Simulation summary

| formula | space group | case | theory | remark | result | expt. |
|---|---|---|---|---|---|---|
| Hf₄CN₂ | P1 | - | HSE06 | - | calculated band gap 0.00 eV | - |
| cubic BaSi₂ | - | Ce incorporated on the Ba sublattice, site fraction 1/8 | LC-ωPBE | doubtful: the moment doesn't fit the electron count, so bands are partly filled on this k-mesh | calculated widest gap near the Fermi level 2.198 eV; calculated gap between filled and empty levels 0.000 eV; net spin moment of the cell 1.25 μB; largest spin moment on one atom 1.007 μB | undoped BaSi2 (orthorhombic): band gap 1.3 eV (polycrystal, resistivity vs temperature) |
| Pt₂Ni₃Cu₅ | P-6m2 | Au incorporated on the Pt sublattice, Au doping level: 25% | HSE06 | doubtful: the cells may be in different spin or electronic states, so their differences needn't come from the stated change | density of states within about 0.4 eV of the Fermi level 0.237 states/eV per atom; net spin moment of the cell 6.529 μB | - |
| Pt₇Cu | Fm-3m | Pb incorporated on the Cu sublattice, site fraction 1/4 | LDA | - | density of states within about 0.4 eV of the Fermi level 1.129 states/eV per atom | - |